DFT results

Crystal; Symmetry; System; Functional; Remark; Result
BeLiAs; P4/nmm; (100) slab, 7.5 Å thick film; DFT (PBE); -; calculated energy band gap 1.30 eV
In3PSb2; P3m1; -; r2SCAN+rVV10+SOC; doubtful; near-Fermi-level density of states (DOS, window half-width ≈ 0.4 eV) 0.044 states/eV per atom
erlichmanite (OsS2); -; N substituting for S, substitution level 1/32; r2SCAN meta-GGA; doubtful; near-Fermi-level density of states (DOS, window half-width ≈ 0.4 eV) 0.152 states/eV per atom
WTe2; -; neutral W vacancy in a sheet, 36-atom cell; DFT (PBEsol); -; workfunction 4.29 eV